{"formula": "digallium pentatelluride (Ga₂Te₅)", "sg": "#36", "xc": "r²SCAN+D3(BJ)", "lowest zone-center optical phonon frequency (negative if imaginary) [cm^-1]": 17.12}
{"formula": "Mg₄STe₃", "sg": "#38", "xc": "PET-OMat-S (machine-learned potential)", "lowest zone-center optical phonon frequency (negative if imaginary) [cm^-1]": 33.75}
{"formula": "molybdenum phosphide (MoP)", "sg": "#187", "case": "+3% biaxial strain in the (11-20) plane", "xc": "PET-OMat-S (machine-learned potential)", "lowest zone-center optical phonon frequency (negative if imaginary) [cm^-1]": 322.3}
{"formula": "CdHg₅Se₃Te₃", "sg": "#156", "xc": "DFT-PBEsol", "lowest zone-center optical phonon frequency (negative if imaginary) [cm^-1]": 14.79}